With r2SCAN meta-GGA, we obtain for the sodium lanthanum plutonium oxide Na₂LaPuO₆ (P2₁/c, no. 14) a net magnetization of 0.0 μB per atom. With r2SCAN meta-GGA, we obtain for the Ta-Ga compound Ta₃Ga (I4̄, no. 82) a worst-axis resistivity scaling figure of merit ρ_0 × λ of 31.2 ×10⁻¹⁶ Ω m².